Calculations on Ag5SnPbO6 in P312 (-0.75% uniaxial strain along [11-20]) with MACE-MPA-0 (machine-learned potential) yield a strain energy per atom of 0.203 meV/atom and a tension-positive uniaxial stress of -0.581 GPa.

With PET-MAD-S 1.6+D3(BJ) (machine-learned potential), we obtain for WSSe in Pm, no. 6 ((001) biaxial strain, ε = -3.6%) a strain energy per atom of 43.55 meV/atom and a mean in-plane stress σ∥ (positive = tensile) of -10.20 GPa.